Relaxed structures from a DFT study of the gas-phase abstraction Ru(Me-amd)2(CO)2 + CH3 → Ru(CH3NC(CH3)NCH2)(Me-amd)(CO)2 + CH4; Me-amd: N,N'-dimethylacetamidinate

They can include metastable forms and fragments. Learned potentials proposed many of the starting structures.

The reactants' complex (11 C, 21 H, 4 N, 2 O and 1 Ru atoms, doublet), relaxed in ωB97X-D3(BJ):
39
pbc="F F F"
Ru 1.169 -0.003 0.471
C -1.446 1.511 1.801
H -1.069 2.516 1.56
H -2.194 1.247 1.027
H -1.974 1.576 2.768
N -0.345 0.588 1.833
C -0.374 -0.609 2.406
C -1.457 -1.082 3.337
H -1.791 -0.264 3.99
H -1.115 -1.915 3.966
H -2.327 -1.427 2.755
N 0.658 -1.328 1.995
C 0.934 -2.704 2.304
H 0.534 -3.387 1.531
H 2.024 -2.861 2.347
H 0.516 -3.012 3.276
C -1.616 -1.315 -0.741
H -2.343 -0.964 0.017
H -2.15 -1.399 -1.703
H -1.306 -2.33 -0.449
N -0.452 -0.474 -0.822
C -0.394 0.708 -1.423
C -1.393 1.26 -2.403
H -1.919 2.123 -1.965
H -0.874 1.604 -3.31
H -2.137 0.507 -2.69
N 0.682 1.364 -1.028
C 1.102 2.64 -1.547
H 0.275 3.372 -1.593
H 1.877 3.059 -0.889
H 1.535 2.555 -2.561
C 2.516 0.838 1.456
O 3.324 1.391 2.053
C 2.413 -0.949 -0.556
O 3.163 -1.567 -1.165
C 1.476 -0.304 -4.012
H 0.898 -0.887 -3.293
H 1.234 -0.339 -5.077
H 2.344 0.262 -3.668
